Simulation summary

Formula & System & Functional & Remark & Result \\
\hline
interstitial C near the interface of SiO2 on 4H-SiC(11-20) & 1.3 Å into the amorphous SiO2 from interface 2, bonded to 1 C + 1 H + 1 O + 1 Si at charge +2, bonded to 1 O + 2 Si at charge -2 & HSE06 hybrid DFT & one site in one model & net spin moment, q = -1 1 Bohr magnetons; d$_{min}$ of the C atom (bond to O, q = -1) 1.336 Å; q$_{IAO}$(C), charge state -1 -0.45 e; maximum Hirshfeld spin moment on a single atom (C), charge state -1 0.44 Bohr magnetons \\
parallel-plate capacitor of wurtzite-type AlN(0001) with both Pt(111) plates grounded & 8 cation planes thick, fcc Pt strained to fit the film, single domain, with 1/3 F added for each outermost cation at its top interface, polarized toward the top interface & LDA on r2SCAN+rVV10 geometries & the same calculation in HSE06 missed its lab check; an electrode reconstructed & Schottky barrier for electrons Φ$_{Bn}$ (P away from the contact) 3.06 eV; n-type SBH (polarization into the interface) 2.50 eV; E$_F$ − E$_V$ at the interface that the polarisation points away from 1.25 eV; Φ$_p$ (P pointing toward the interface) 1.80 eV \\
bare anatase TiO2(101) & S atom (bonded to 2 H, and to Ti of the surface; donating 2 H bonds to O) of intact adsorbed H2S, coverage 0.86 per nm² & PBEsol ΔSCF on r2SCAN+rVV10 geometries & not checked against measurements & S 2p3/2 chemical shift referenced to the sulfur atom bonded to 2 H in the free H$_2$S molecule -1.02 eV \\
GaN & La on the Ga site, charge state +1, 1 unpaired electron, free-carrier scattering neglected, defect concentration 1×10²⁰ cm⁻³, directionally averaged & HSE06 (partly with r2SCAN force constants) + T-matrix and Boltzmann transport & the same calculation in r2SCAN missed its lab check on dopants that give free carriers; the defect's scattering is probably a little low; leaves out scattering by the defect's spin or reorientation; rough, as its electronic state depends on the k-points & phononic thermal conductivity k$_{ph}$ at 200 K 96.6 W m⁻¹ K⁻¹; phononic thermal conductivity k$_{ph}$ at 400 K 62.2 W m⁻¹ K⁻¹; phononic thermal conductivity k$_{ph}$ at 600 K 48.0 W m⁻¹ K⁻¹ \\
acacH* → acac* + H* on Al/Ru-terminated RuAl(110) & Hacac: acetylacetone (enol), acac: acetylacetonate & harmonic transition-state theory on optB88-vdW//rev-vdW-DF2 & the same calculation in rev-vdW-DF2 missed its lab check on barriers & log10(k$_f$/s⁻¹) at 200 °C 10.5; log10(k$_f$/s⁻¹) at 300 °C 11.0; log10(k$_f$/s⁻¹) at 400 °C 11.3; log10(k$_{rev}$/s⁻¹) at 300 °C, per site at unit coverages 3.0; log10 of the reactive sticking coefficient at 300 °C 0.0 \\
one Ta adatom at the A step of Hf(0001), the step with a square microfacet & - & transition-state theory on r2SCAN+rVV10 with PBEsol's prefactor & this method missed its lab check on barriers; functionals disagree on its spin; the slab's magnetism may be an artefact & hop-over (roll-over) step-descent rate per path at 25 °C 2.1e-23 s⁻¹; hop-over (roll-over) step-descent rate per path at 100 °C 2e-16 s⁻¹; hop-over (roll-over) step-descent rate per path at 250 °C 1.9e-08 s⁻¹; hop-over (roll-over) step-descent rate per path at 400 °C 0.00048 s⁻¹ \\
beta-Ga$_2$O$_3$ & Li on the Ga site adjacent to C on the O site, charge +2, at a 6-fold site of Ga, 3-fold site of O and a 4-fold site of O, C1 symmetry, local vibrational mode: the highest of 3, mainly a stretch of O-C & RPBE at r2SCAN's lattice & its lab check passed, but had no case like this; the structure may be metastable in r2SCAN & mode frequency (harmonic) 1313 cm^-1 \\
amorphous In-Zn oxide (In:Zn = 1:3) & O atom (bonded to 3 In and 1 Zn; 3.94 Å from the defect) at interstitial H (charge +1; as a hydroxyl; nearest metals Zn at 2.3 Å, Zn at 2.5 Å, Zn at 2.5 Å, Zn at 2.5 Å and In at 2.6 Å) & LAK on r2SCAN geometries & such values missed their lab check; a learned potential made the glass & C_Q (e²qQ/h) of ¹⁷O -1.91 MHz \\
amorphous phase of LaAlO$_3$ & one N2 molecule, at rest in the deepest energy well of a single cell, centered 2.17 Å from the closest atom of the undisturbed matrix, with a closest contact of 2.69 Å between N and O & r2SCAN+rVV10 & a learned potential made the glass; bonds of the glass change; counted from a lower form of the glass & net Bader charge on the molecule -0.13 e; intramolecular bond length 1.116 Å; largest shift in position of a host atom 1.31 Å; strain energy stored in the glass 0.28 eV \\
P-site-doped AlP (F-43m) with 7.6×10²⁰ Ge atoms per cm³ (3.12% of that sublattice) & neutral dopants in a periodic supercell, lattice constants fixed at the undoped r2SCAN values, -43m site symmetry, without SOC & HSE06 on r2SCAN geometries & not checked against measurements & calculated undoped band-gap energy E$_{g0}$ 2.285 eV \\
solid Bi(C3H5O)3 (C3H5O has SMILES C=CC[O-]) & molecules joined by long bonds, space group P-1, 8 formula units per primitive cell, an ordered model of a disordered crystal & rev-vdW-DF2 & this method missed its lab check on differences between like compounds; this functional's sublimation energies depend on the pseudopotentials & static sublimation energy without vibrational contributions 166.0 kJ/mol; sublimation enthalpy at 298 K from the static energy with a −2RT correction 161.1 kJ/mol; ΔE (crystal → unrelaxed gas-phase molecules) 246.1 kJ/mol; energy change on relaxing an isolated molecule from its crystal geometry -80.1 kJ/mol \\
isolated Pd adatom at the B-type step (triangular microfacet) on Rh(111) & - & DFT (PBEsol) & the same calculation in r2SCAN+rVV10 missed its lab check on metal adatoms & atomic adsorption energy at the ascending step edge, relative to the free atom (negative if bound) -4.497 eV \\
H$_3$PO$_4$-mediated aqueous hydrolysis of the Si-O linkage of the cluster Si(OH)$_3$-OPO(OH)$_2$ (phosphosilicate glass model) & 3 extra explicit H2O, [etchant] = 1 M, associative alternative to the lowest pathway found & ωB97M-V/SMD//B3LYP-D4 & this method missed its lab check & Gibbs free energy barrier at 25 °C (largest rise from the reactants or any preceding minimum) 68.5 kJ/mol \\
hcp Ru (10$\bar{1}$3)[1$\bar{2}$10] symmetric tilt grain boundary containing Nb & solute swapped for a Ru atom 3.6 Å from the plane of the boundary, one per 0.67 nm² of boundary area & r2SCAN meta-GGA & this method missed its lab check & solute segregation energy, referenced to a substitutional site in bulk Ru (negative values favour segregation) -0.04 eV \\
O vacancy near the interface of orthorhombic HfO$_2$(100) on amorphous Al$_2$O$_3$ & layer: amorphous Al$_2$O$_3$, distance from interface 1: 1.3 Å, bonded atoms: 3 Al & HISS & one site in one model; a metastable level in HSE06; includes a wider rearrangement of the stack; not converged with the cell's size; a lower structure may be missing; the same calculation in HSE06 missed its lab check & ε(+2/+1) above the valence band of orthorhombic-phase HfO$_2$ 5.24 eV \\
gaseous SiF3(OSiMe3) & name: trifluoro(trimethylsiloxy)silane & CCSD(T)//ωB97X-D3(BJ) & not checked against measurements; the ion is at best metastable; a dipole-bound anion wouldn't show in this basis & EA (adiabatic) -0.78 eV \\
the reaction MoI4* + Al* → MoI3* + AlI* on Mo(110) precovered with 14.3 Al per nm² & 1.12 nm² cell & rev-vdW-DF2 & this method missed its lab check on clean surfaces' barriers & E$_{act}$ vs. separately adsorbed reactants 0.64 eV \\
initially bare NbN(100), after replacing 1.3 N per nm² by 3 Cl each & removal of one surface atom as NbCl(g), 0.78 nm² cell & r2SCAN+rVV10 & not checked against measurements; an upper bound & ΔE$_{rem}$ (minimum over sites found, any ligands supplied by the surface) 7.94 eV \\
gas-phase dissociation Mo(vtms)(CO)4 → Mo(vtms)(CO)3 + CO & vtms: vinyltrimethylsilane & r2SCAN-D4//ωB97X-D3(BJ) & not checked against measurements; a structure keeps a stray imaginary mode & dissociation energy at 0 K 1.39 eV \\
am-HfO$_2$ with a surface OH concentration of 6.7 per nm² & surface Hf atom (bonded to 6 O; 1.7 Å below the adsorbate-free surface's top heavy atom; one of 3 alike) beside reacted SiH2 (turned into H3OSi (with OH from the slab, on O)), adsorbate coverage of 0.84 per nm² & HSE06 ΔSCF on r2SCAN+rVV10 geometries & its lab check passed, but had no case like this; one small patch, and a learned potential made the glass; other products may be lower; less sure, as electrons probably drifted into a level that the hole pulls down; less sure for a transition metal in a compound & Hf 4f7/2 chemical shift referenced to the substrate's own Hf 4f7/2 line -0.67 eV \\
R3m-phase InGaZnO$_4$ doped on the Zn site at P/(P + Zn) = 11.1 at.% (1.4×10²¹ P atoms/cm³) & crystalline, Ga and Zn in distinct layers, ordered neutral dopants, lattice constants fixed at pristine r2SCAN values, dopant site symmetry m, SOC neglected & HSE06 on r2SCAN geometries & not checked against measurements; the host is distorted throughout the cell; another form is close in energy, and other methods may prefer it & Fermi energy measured from the bottom of the conduction band for rigid filling of the undoped host bands with as many electrons 1.329 eV; Fermi-level DOS of the undoped crystal in the rigid-band approximation (RBA) at the same electron density n 2e+21 per eV per cm³ \\
AlN & Zn on the Al site adjacent to S on the N site, charge +1, spin 1/2, about Cs symmetry, nucleus: Al with 4 N at 1.89 to 1.91 Å, 1.91 Å from the atom with the most spin & r2SCAN on HSE06 geometries & - & ²⁷Al C$_Q$ 3.04 MHz; N↑ − N↓ in the atom's Voronoi cell -0.004 electrons \\
pristine β-Si$_3$N$_4$(10$\bar{1}$0) & C atom (bonded to 3 H and O) of intact adsorbed MeOH, adsorbate coverage of 0.76 per nm² & PBEsol ΔSCF on r2SCAN+rVV10 geometries & its lab check passed, but had no case like this; less sure, as electrons probably drifted into a level that the hole pulls down & binding energy E$_b$ of the carbon 1s level with respect to the vacuum level of the surface without adsorbates (calibrated to one measured line) 293.79 eV \\
hydrogen interstitial defect in a-In-Hf-O, In/Hf = 5/1 & site-averaged & DD-PBE0 & a learned potential made the glass; not checked against measurements; in r2SCAN it would probably ionise first at some sites & lowest single-jump barrier, M–H → M′–H, charge -1 0.88 eV \\